B1 Cs1 F1 O4 P1 (P2_13) (wavelength: 589) was studied in HSE06 with independent particles, where its absorption coefficient α at λ = 589 nm from the HSE06 band structure equals 0 per μm, its HSE06 high-frequency dielectric constant in the independent-particle approximation equals 2.40 and its Abbe number from the HSE06 band structure equals 94.6.